Calculated properties

Task: estimate the r²SCAN result for Gd<sub>5</sub>Pt<sub>2</sub>In<sub>4</sub> (space group Pbam).
Answer: Gd–Pt nearest-neighbor distance 2.88 Å, Pt–In nearest-neighbor distance 2.96 Å and Gd–In nearest-neighbor distance 3.26 Å

Q: What does r²SCAN+rVV10 give for BaZrTe<sub>3</sub> (space group Pnma)?
A: The Zr–Te nearest-neighbor distance is 2.81 Å and the Ba–Te nearest-neighbor distance is 3.52 Å.

Task: estimate the r²SCAN result for MgTaPd14 (space group P4/mmm).
Answer: Ta–Pd nearest-neighbor distance 2.72 Å, distance between nearest palladium atoms 2.74 Å and Mg–Pd nearest-neighbor distance 2.76 Å

Task: estimate the r²SCAN result for RhPd<sub>2</sub>Zn<sub>3</sub> (space group P4/mmm).
Answer: Rh–Zn nearest-neighbor distance 2.57 Å and Pd–Zn nearest-neighbor distance 2.61 Å

Q: What does r²SCAN give for AgSe (space group C2/c)?
A: The Ag–Se nearest-neighbor distance is 2.55 Å.

Task: estimate the r²SCAN+rVV10 result for Rb7H5Se (space group Cmcm).
Answer: Rb–H nearest-neighbor distance 2.81 Å and Rb–Se nearest-neighbor distance 3.28 Å

Task: estimate the r²SCAN result for CoIr<sub>3</sub> (space group P6<sub>3</sub>/mmc).
Answer: Co–Ir nearest-neighbor distance 2.65 Å

Task: estimate the r²SCAN+rVV10 result for In<sub>3</sub>SnBi<sub>2</sub> (space group C2/c).
Answer: distance between nearest indium atoms 3.04 Å, In–Sn nearest-neighbor distance 3.08 Å, distance between nearest bismuth atoms 3.17 Å and In–Bi nearest-neighbor distance 3.21 Å

Task: estimate the r²SCAN result for Na<sub>2</sub>TlTaO<sub>4</sub> (space group I-42m).
Answer: Ta–O nearest-neighbor distance 1.86 Å, Na–O nearest-neighbor distance 2.31 Å and Tl–O nearest-neighbor distance 2.84 Å

Q: What does r²SCAN give for MnFe6Ge (space group P-6m2)?
A: The distance between nearest iron atoms is 2.45 Å, the Fe–Ge nearest-neighbor distance is 2.58 Å and the Mn–Fe nearest-neighbor distance is 2.58 Å.

Task: estimate the r²SCAN+rVV10 result for Ag<sub>2</sub>AlTe<sub>3</sub> (space group Cc).
Answer: Al–Te nearest-neighbor distance 2.60 Å and Ag–Te nearest-neighbor distance 2.72 Å

Task: estimate the r²SCAN+rVV10 result for C<sub>14</sub>H<sub>10</sub>N<sub>6</sub>O<sub>4</sub>Zn (space group Cc).
Answer: N–H nearest-neighbor distance 1.04 Å, C–H nearest-neighbor distance 1.08 Å, C–O nearest-neighbor distance 1.25 Å, distance between nearest nitrogen atoms 1.30 Å, C–N nearest-neighbor distance 1.36 Å and Zn–N nearest-neighbor distance 2.08 Å

Q: What does r²SCAN+rVV10 give for C<sub>11</sub>H<sub>12</sub>NO<sub>5</sub>P (space group P2<sub>1</sub>)?
A: The C–H nearest-neighbor distance is 1.08 Å, the C–O nearest-neighbor distance is 1.21 Å, the C–N nearest-neighbor distance is 1.34 Å, the distance between nearest carbon atoms is 1.39 Å and the P–O nearest-neighbor distance is 1.63 Å.

Q: What does r²SCAN give for ordered K<sub>0.5</sub>Na<sub>1.5</sub>PaS<sub>3</sub> (space group C2/m)?
A: The Pa–S nearest-neighbor distance is 2.59 Å, the Na–S nearest-neighbor distance is 2.84 Å and the K–S nearest-neighbor distance is 3.07 Å.

Q: What does r²SCAN give for Y<sub>2</sub>AlSn (space group Amm2)?
A: The Al–Sn nearest-neighbor distance is 2.77 Å and the Y–Al nearest-neighbor distance is 3.10 Å.

Q: What does r²SCAN give for CrV4S8 (space group P63/mmc)?
A: The V–S nearest-neighbor distance is 2.32 Å and the Cr–S nearest-neighbor distance is 2.39 Å.

Q: What does r²SCAN give for VRhPt<sub>6</sub> (space group P4/mmm)?
A: The distance between nearest platinum atoms is 2.73 Å, the V–Pt nearest-neighbor distance is 2.73 Å and the Rh–Pt nearest-neighbor distance is 2.75 Å.

Q: What does r²SCAN give for Y<sub>7</sub>AsS<sub>5</sub> (space group Cmcm)?
A: The Y–S nearest-neighbor distance is 2.69 Å and the Y–As nearest-neighbor distance is 2.87 Å.

Task: estimate the r²SCAN result for FeSc<sub>4</sub>Cl<sub>5</sub> (space group P4<sub>2</sub>/nnm).
Answer: Fe–Sc nearest-neighbor distance 2.42 Å and Sc–Cl nearest-neighbor distance 2.57 Å

Task: estimate the r²SCAN+U result for Ca2Co(BO3)2 (space group C2/m).
Answer: B–O nearest-neighbor distance 1.36 Å, Co–O nearest-neighbor distance 2.09 Å and Ca–O nearest-neighbor distance 2.44 Å

Task: estimate the r²SCAN result for YMg2Ag4Zn (space group R-3m).
Answer: Ag–Zn nearest-neighbor distance 2.63 Å, Mg–Ag nearest-neighbor distance 2.76 Å and Y–Ag nearest-neighbor distance 3.09 Å

Task: estimate the r²SCAN+rVV10 result for C8H19AlCl2N2 (space group P21).
Answer: H–C nearest-neighbor distance 1.09 Å, N–C nearest-neighbor distance 1.45 Å, N–Al nearest-neighbor distance 1.80 Å and Al–Cl nearest-neighbor distance 2.15 Å

Q: What does r²SCAN+U+rVV10 give for MnGa<sub>2</sub>I<sub>4</sub>Br<sub>4</sub> (space group C2/m)?
A: The Ga–Br nearest-neighbor distance is 2.39 Å, the Ga–I nearest-neighbor distance is 2.50 Å and the Mn–Br nearest-neighbor distance is 2.69 Å.

Task: estimate the r²SCAN result for Ti4C2P (space group Cmcm).
Answer: Ti–C nearest-neighbor distance 2.09 Å and Ti–P nearest-neighbor distance 2.42 Å